DFT results

formula  symmetry  theory  result
hexagonal Sn$_{3}$Zr$_{5}$  P6$_{3}$/mcm  hybrid DFT (HSE06)  volume 22.6 Å³ per atom
CsPbI2Br  Pnma  HSEsol  computed least direct gap 2.25 eV